AlIn2GaO6 (R3), -4.5% (0001) biaxial strain, out-of-plane dimension fixed by PBE -> mean distance to the nearest neighbour 1.930 Å, shortest distance from In to its first shell of neighbours 2.035 Å, longest distance from In to its first shell of neighbours 2.242 Å